With DFT-r2SCAN, we obtain for near-interface oxygen vacancy in a-HfO2/a-In3GaZn2O8 (2.9 Å into the amorphous In3GaZn2O8 from interface 1, total charge 0, reaction: the O vacancy + H2 → 2 H on its cations) (remark: one path at one site in one model; the reactants have a lower arrangement; not checked against measurements) an energy of the initial state with respect to the neutral site plus free H2 of 0.95 eV. Calculations on near-interface oxygen vacancy in a-Al2O3/a-In3GaZn2O8 (0.6 Å into the amorphous In3GaZn2O8 from interface 2, total charge 0, reaction: the O vacancy + H2 → 2 H on its cations) with DFT-r2SCAN (remark: one path at one site in one model; not checked against measurements) yield an energy of the initial state with respect to the neutral site plus free H2 of 0.53 eV.